First-principles data

reaction Si(GeH₃)F₂-H + F⁻ (Si-H cleavage, aqueous, SiGe cluster model), 3 further explicit waters, etchant at 1 mol/L, associative path
functional: LC-ωPBE-D3(BJ)/SMD//B3LYP-D4
remark: this method missed its lab check; the change with temperature is unreliable
lg(k/s⁻¹) per bond from Eyring theory at 80 °C and c(etchant) = 1 mol/L: -0.3

the coincidence interface of Mo(110) with N-terminated WC-type TaN(0001), matched at 15:14 surface cells, rotated by 0.4°, TaN strained by 1.4% and -0.7%
functional: r²SCAN
remark: an idealized interface
nearest-neighbor Mo-N distance across the interface: 2.14 Å
nearest-neighbor Mo-Ta distance across the interface: 2.81 Å

gaseous SiH3(SH), name: (sulfanyl)silane
functional: ωB97X-D3(BJ)
Hirshfeld partial charge on silicon: 0.28 e
Hirshfeld charge of each terminal hydrogen attached directly to the central silicon: -0.06 e
sum of Hirshfeld atomic charges over the SH fragment: -0.08 e

amorphous InGaZnO4 (cooled at 270 K/ps), Ga atom (bonded to 5 O at 1.86 to 2.19 Å), defect-free, quenched sample 2
functional: r²SCAN
remark: such values missed their lab check; a learned potential made the glass
⁷¹Ga quadrupole coupling C_Q (eQV_zz/h): 20.1 MHz
quadrupolar asymmetry parameter η_Q: 0.71

COS on Ru(0001) with every fcc hollow filled by H, coverage 0.99 per nm², intact
functional: rev-vdW-DF2
remark: partly dissociated, with a bond stretched by over 18%; at best metastable, as a reacted form is lower in r2SCAN+rVV10
shortest bond from adsorbate C to surface Ru: 2.05 Å

exchange reaction WF₆(g) + SiH₂I₂(g) → WF₅I(g) + SiH₂FI(g)
functional: transition-state theory with Eckart tunneling on PBE0-D3(BJ)//ωB97X-D3(BJ)
remark: not checked against measurements
log₁₀[k_∞(100 °C)/(cm³ molec⁻¹ s⁻¹)]: -32.7
log₁₀[k_∞(200 °C)/(cm³ molec⁻¹ s⁻¹)]: -29.0
log₁₀[k_∞(300 °C)/(cm³ molec⁻¹ s⁻¹)]: -26.5
log₁₀[k_∞(400 °C)/(cm³ molec⁻¹ s⁻¹)]: -24.8

SiH₃ adsorbed on Mo(111), 1.2 nm² cell
functional: rev-vdW-DF2
remark: a forced packing, past saturation
average formation energy per adsorbed species at 6.7 per square nanometre, relative to SiH₄ and H₂ in the gas phase: -2.46 eV

(101) face of alpha-cristobalite SiO₂ carrying 4.9 hydroxyls per square nanometre as single silanols, C atom (in a molecule with no bond to the surface; bonded to 3 H and C; one of 8 alike) of intact adsorbed Hf(NEt2)4, coverage 0.61 per nm²
functional: r2SCAN ΔSCF on r2SCAN+rVV10 geometries
remark: not checked against measurements; at best metastable, as a reacted form is lower
core-level C 1s binding-energy shift (relative to C bonded to 3 H and C in gaseous Hf(NEt2)4): 0.28 eV
initial-state part of the C 1s shift (relative to C bonded to 3 H and C in gaseous Hf(NEt2)4): 0.72 eV
final-state (screening) part of the C 1s shift (relative to C bonded to 3 H and C in gaseous Hf(NEt2)4): -0.44 eV